Computed values

r2SCAN predicts that the (113) surface plane of Zr13S24 (P-1) (terminated by Zr6S12 over Zr7S12) has a WF of 4.51 eV.

r2SCAN predicts that the (110) surface plane of AgAlGe2O6 (C2/c) (terminated by O over Ag, from the bulk band edges) has a conduction band minimum below the vacuum level of 6.06 eV.

r2SCAN predicts that a random mixed crystal of Lu1.3Bi0.7Sn2O7 (Fd-3m) has a mean first-shell distance R for Lu–O pairs of 2.42 Å and a mean first-shell distance R for Bi–O pairs of 2.53 Å.

r2SCAN+rVV10 predicts that the (001) surface of Cs3NpO2Cl4 (C2/c) (ending in half a plane of Cs over CsOCl, from the bulk band edges) has a conduction band minimum below the vacuum level of 2.00 eV.

r2SCAN predicts that the (111) surface plane of NiIrCuGa (F-43m) (terminated by half a plane of Ni over Cu) has a WF of 4.87 eV.

r2SCAN predicts that the (010) surface plane of Eu2Cu(SO4)2(TeO3)2 (P-1) (terminated by O over O and EuSO2Te) has a WF of 6.71 eV.

HSE06 predicts that Mg interstitial migration in LaAlO3 (R-3c) (rhombohedral, q=+2) (remark: 2 of the search's elastic bands or relaxations gave no result, which could hide a lower path) has a migration barrier in all three dimensions of 0.58 eV.

r2SCAN+rVV10 predicts that a self-localized hole in Ba2AsSe3Br (Pnma) (remark: no self-trapped carrier was found) has a self-trapping energy of 0.00 eV.